{"formula": "In2TeS2", "sg": "I41md", "xc": "r2SCAN+rVV10 and r2SCAN", "remark": "signs depend on the cell's orientation", "d15 [pC/N]": -7.9, "d31 [pC/N]": -4.8, "d33 [pC/N]": 8.4}
{"formula": "Bi6FeNb3O18", "sg": "P1, triclinic", "xc": "r2SCAN+U and HSE06", "remark": "signs depend on the cell's orientation", "d31 [pC/N]": -0.5, "d32 [pC/N]": -0.4, "d33 [pC/N]": 12.4, "d34 [pC/N]": -0.2, "d35 [pC/N]": 2.3, "d36 [pC/N]": -4.0}
{"formula": "Eu3GaO6", "sg": "Cmc21, orthorhombic", "xc": "r2SCAN and HSE06", "remark": "signs depend on the cell's orientation", "d15 [pC/N]": 1.0, "d24 [pC/N]": 3.2, "d31 [pC/N]": -0.8, "d32 [pC/N]": -1.2, "d33 [pC/N]": 0.9}
{"formula": "ZnSnAsP", "sg": "Cc, monoclinic", "xc": "DFT (r2SCAN)", "remark": "signs depend on the cell's orientation", "d11 [pC/N]": -0.4, "d12 [pC/N]": -0.1, "d13 [pC/N]": -0.1, "d15 [pC/N]": 1.2, "d24 [pC/N]": -1.2, "d26 [pC/N]": 0.8}
{"formula": "InSnVF6", "sg": "P1, triclinic", "xc": "r2SCAN+U+rVV10 and HSE06", "remark": "signs depend on the cell's orientation", "d11 [pC/N]": 17.0, "d12 [pC/N]": 3.6, "d13 [pC/N]": -2.2, "d14 [pC/N]": -11.9, "d15 [pC/N]": -1.4, "d16 [pC/N]": -1.7}
{"formula": "MnSb3(PO4)6", "sg": "P1", "xc": "r2SCAN+U and HSE06", "remark": "signs depend on the cell's orientation", "d21 [pC/N]": 0.7, "d22 [pC/N]": -0.8, "d23 [pC/N]": 0.4, "d24 [pC/N]": -2.3, "d25 [pC/N]": -2.9, "d26 [pC/N]": -1.3}
{"formula": "ordered Mg0.5Cd0.5O", "sg": "I-42d, tetragonal", "xc": "DFT (r2SCAN)", "remark": "signs depend on the cell's orientation", "d14 [pC/N]": 14.6, "d36 [pC/N]": 17.2}
{"formula": "TiGeTe4", "sg": "Cmc21, orthorhombic", "xc": "r2SCAN+rVV10 and r2SCAN", "remark": "signs depend on the cell's orientation", "d15 [pC/N]": 8.3, "d24 [pC/N]": 13.4, "d31 [pC/N]": -1.9, "d32 [pC/N]": 8.2, "d33 [pC/N]": 0.9}
{"formula": "Cs2CdV2O6Cl2", "sg": "Cm", "xc": "DFT (r2SCAN)", "remark": "signs depend on the cell's orientation", "d31 [pC/N]": 2.5, "d32 [pC/N]": -5.0, "d33 [pC/N]": 24.7, "d35 [pC/N]": -6.8}
{"formula": "SrCa3Sn4O12", "sg": "Pm, monoclinic", "xc": "DFT (r2SCAN)", "remark": "signs depend on the cell's orientation", "d31 [pC/N]": 0.0, "d32 [pC/N]": 0.1, "d33 [pC/N]": -0.2, "d35 [pC/N]": -0.3}
{"formula": "MgHfV2O6", "sg": "P1, triclinic", "xc": "r2SCAN+U and HSE06", "remark": "signs depend on the cell's orientation", "d31 [pC/N]": 0.9, "d32 [pC/N]": 0.9, "d33 [pC/N]": -3.2, "d34 [pC/N]": -0.2, "d35 [pC/N]": 0.3, "d36 [pC/N]": 1.0}
{"formula": "BiMg2ScO6", "sg": "R3, rhombohedral", "xc": "DFT (r2SCAN)", "remark": "signs depend on the cell's orientation", "d11 [pC/N]": 0.0, "d14 [pC/N]": -0.1, "d15 [pC/N]": -1.9, "d22 [pC/N]": -1.0, "d31 [pC/N]": 0.8, "d33 [pC/N]": 1.4}